* near-interface N vacancy in HfO$_{2}$/GaN(0001), 1.5 Å into the GaN from interface 1, the Ga face, (0001), of GaN against HfO2, total charge +2, reaction: H in the N vacancy → the vacancy + H on a nearby anion: r²SCAN + transition-state theory with a kT/h prefactor (remark: one path at one site in one model; an end point may not be fully relaxed; the products have a lower arrangement; not checked against measurements) log10 of the reverse-reaction rate per second with zero-point vibrational energy correction, 125 °C 5.5, log10 of the reverse-reaction rate per second with zero-point vibrational energy correction, 400 °C 8.8
* monoclinic ZrO2 (P21/c), Si on Zr's site next to Ti on Zr's site, charge -1, spin 1/2, about C1 symmetry, nucleus: O with 1 Ti at 2.12 Å and 3 Zr at 2.14 to 2.26 Å, 2.12 Å from the atom with the most spin: r²SCAN on HSE06 geometries (remark: in a test radical the isotropic part was over 25% off the all-electron value) ¹⁷O A$_{iso}$ 1.19 MHz, anisotropic part b of the ¹⁷O hyperfine interaction (A∥ = a$_{iso}$ + 2b) -2.46 MHz
* α-quartz SiO2 (P3221), Sn on Si's site next to interstitial Na, charge 0, spin 1/2, about C1 symmetry, nucleus: Si with 4 O at 1.60 to 1.63 Å, 3.11 Å from the atom with the most spin: PBEsol on HSE06 geometries (remark: the isotropic part lacks core polarization) Fermi-contact hyperfine coupling a for silicon-29 6.61 MHz, anisotropic ²⁹Si hyperfine constant b (A∥ = a + 2b) -0.57 MHz
* clean InAs(111)B-2×2, reaction Zn(C2H5)2(g) → ZnC2H5* + C2H5* (dissociative adsorption) at two atoms of one trimer (bare As and bare As), 1.92 nm² cell: RPBE//r²SCAN+rVV10 (remark: r2SCAN+rVV10 missed its lab check on barriers) E$_{a}$ from the adsorbed state 0.92 eV, E$_{TS}$ − E(separated reactants) 1.43 eV, barrier for the reverse reaction 1.51 eV, overall energy barrier (largest rise from any state to a later one) 1.43 eV
* vitreous ZnSnO$_{3}$, reaction Zn-O + HCl → Zn-Cl + H-O of one molecule with one Zn-O bond, at one 2.01 Å Zn–O bond chosen for a low-energy transition state, attacked Zn bonded to 4 O, leaving O bonded to 2 Sn and 1 Zn at 98° and 132° to that bond, in the product: r²SCAN+rVV10 (remark: a learned potential made the glass; other bonds change too; the molecule falls apart with no barrier) interatomic distance from the attacked Zn center to the leaving-group O 3.38 Å, distance of the molecule's chlorine atom from the attacked zinc atom 2.33 Å, Cl(molecule)–H(transferred) distance 1.90 Å, O(leaving)–H(transferred) distance 0.99 Å
* extra Co atom in amorphous SiO$_{2}$ with one OH group per six Si, average of the lowest-energy sites of the cells: r²SCAN (remark: not checked against measurements; the glass is a bond-switching model; charge or spin leaves the guest in some cells; inside a band) transition level ε(3+/2+) measured from the VBM -1.39 eV
* Ti2CN (I41/amd), Cd on N's site, an ordered alloy: RPBE on r²SCAN geometries (remark: not checked against measurements) dissolution energy of Cd with bulk Cd and N$_{2}$ as reference states 8.13 eV
* amorphous In-Zn-O with In:Zn = 5:1, O atom (bonded to 3 In; to 4 In without the defect; 1.88 Å from the defect) at interstitial H (charge +1; as a hydroxyl; nearest metals In at 2.6 Å, In at 2.6 Å, In at 2.6 Å, In at 2.8 Å and In at 3.4 Å): r²SCAN (remark: not checked against measurements; a learned potential made the glass; without the cell's charged background, about 0.2 eV higher per unit of positive charge; with the core hole its sign may differ) initial-state O 1s core-level binding energy shift relative to the O average in the defect-free film -0.10 eV, O 1s BE shift (initial state only, same atom, defective minus pristine) 0.12 eV
* the reaction cyclo[C(CH2CH3)CH(O)CHCHCH]* → cyclo[C(CHCH3)CH(O)CHCHCH]* + H* on Rh(100): rev-vdW-DF2 breaking C-H bond distance at the TS 1.39 Å, magnitude of the imaginary frequency at the transition state in the rigid-slab approximation 385 1/cm, net adsorbate charge at the transition state from Bader analysis -0.49 e, zero-point energy contribution to the forward activation barrier -0.14 eV
* beta-Si$_{3}$N$_{4}$, carbon–hafnium defect pair (C$_\text{Si}$–Hf$_\text{Si}$), q = 0: r²SCAN N Bader charge (one atom, 3.2 Å from the defect center) -2.16 e, N Bader charge (one atom, 3.4 Å from the defect center) -2.32 e, Si Bader charge (one atom, 3.5 Å from the defect center) 3.09 e, average Bader charge of 2 Si atoms 4.1 Å from the defect center 3.08 e
* Tl_i in amorphous Al$_{2}$O$_{3}$, charge state +1, averaged over cells: r²SCAN+rVV10 on r²SCAN geometries (remark: not checked against measurements; a learned potential made the glass; a lower path may be missing; the glass settles at the lowest site, which raises the barrier) energy barrier to migrate 10 Å from the most stable site 4.84 eV
* boundary diffusion of Si in fcc Cu along the Σ11 (113)[1-10] symmetric tilt boundary: r²SCAN (remark: this method missed its lab check) Si_Cu–V_Cu pair migration barrier along [1-10] 0.43 eV, Si_Cu–V_Cu pair migration barrier along [33-2] 0.83 eV, Si interstitial(cy) migration barrier along [1-10] 0.96 eV, Si interstitial(cy) migration barrier along [33-2] 1.24 eV
* amorphous In-Ga-Zn oxide (In:Ga:Zn = 5:1:6), O atom (bonded to 1 In, 1 Ga and 1 Zn; to 2 In, 1 Ga and 1 Zn without the defect; 1.80 Å from the defect) at interstitial H (charge -1; as a hydroxyl; nearest metals Ga at 2.4 Å, In at 2.5 Å, Ga at 2.5 Å, Zn at 2.6 Å and Zn at 2.6 Å): r²SCAN (remark: not checked against measurements; a learned potential made the glass; it may ionize in a larger cell; metals trap two of the electrons, and in HSE06 such forms are almost never as stable as charge +1; includes a lasting rearrangement of the glass; without the cell's charged background, about 0.2 eV higher per unit of positive charge; with the core hole its sign may differ) initial-state O 1s core-level binding energy shift relative to the O average in the defect-free film -0.29 eV, O 1s BE shift (initial state only, same atom, defective minus pristine) -0.40 eV
* wurtzite-type AlN with strontium substituted on 12.5% and germanium on 12.5% of the cation sites, 0 GPa, one Al$_{36}$Sr$_{6}$Ge$_{6}$N$_{48}$ quasirandom supercell, spatially uniform +P to −P switching through P6_3/mmc: HSE06 on r²SCAN+rVV10 geometries (remark: not checked against measurements) transition-state energy for polarization switching, relative to the initial polar state 340.6 meV per formula unit
* exchange reaction PtHCl(CO)$_{2}$(g) + SiH$_{4}$(g) → PtH$_{2}$(CO)$_{2}$(g) + SiH$_{3}$Cl(g): transition-state theory with Eckart tunneling on ωB97M-V//ωB97X-D3(BJ) (remark: not checked against measurements) log10 per-collision reaction probability (HPL, 100 °C) -13.6, log10 per-collision reaction probability (HPL, 200 °C) -11.6, log10 per-collision reaction probability (HPL, 300 °C) -10.3, log10 per-collision reaction probability (HPL, 400 °C) -9.4
* surface dissociation step HCHO* + * → HCO* + H* on Al/Ru-terminated RuAl(110): rev-vdW-DF2 breaking C-H bond distance at the TS 1.44 Å, magnitude of the imaginary frequency at the transition state in the rigid-slab approximation 607 1/cm, net adsorbate charge at the transition state from Bader analysis -0.91 e